DFT results

## silver indium gallium telluride Ag2InGaTe4 (space group I-42m)
DFT-PBEsol results
bulk modulus K: 47 GPa